compound & space group & theory & result \\
\hline
triclinic V₂OF₅ & P1, #1 & HSE06 & calculated electronic band gap 2.9 eV \\
monoclinic Y₈C₃Te₂ & C2/m, #12 & r²SCAN & spontaneous magnetization 0.093 T; spin polarization at E_F -15 % \\